[LAK on r²SCAN geometries] InGaZnO4 in the amorphous state, Ga atom (bonded to 4 O at 1.84 to 1.88 Å), defect-free, quenched sample 6 (remark: such values missed their lab check; a learned potential made the glass): nuclear quadrupole coupling constant C_Q of ⁷¹Ga = 16.5 MHz